With PET-OMAD-S (machine-learned potential), we obtain for Y2PdInGe4 (P4/mmm) a bulk modulus B of 84 GPa. Calculations on In4PAs3 (I-42m) with GFN1-xTB (tight binding) yield a bulk modulus B of 56 GPa. With PET-OMat-S (machine-learned potential), we obtain for Hf$_6$TaSi$_7$ (C2/m) a bulk modulus B of 119 GPa. With DFT (PBEsol), we obtain for Si$_3$Sb$_4$ (P31c) a bulk modulus B of 29 GPa. Calculations on fluorite-type nickel disilicide with PET-OMAD-S (machine-learned potential) yield a bulk modulus B of 155 GPa. With DFT (PBEsol), we obtain for PtSi (platinum silicide) (Pmmn) (in the NiSi lattice) a bulk modulus B of 571 GPa. With PET-OMat-S (machine-learned potential), we obtain for Ru3Co2Al5 (C2/m) a bulk modulus B of 186 GPa. With PET-MAD-S 1.6 (machine-learned potential), we obtain for AlIn$_2$GaAs$_2$Bi$_2$ (Pmm2) a bulk modulus B of 47 GPa.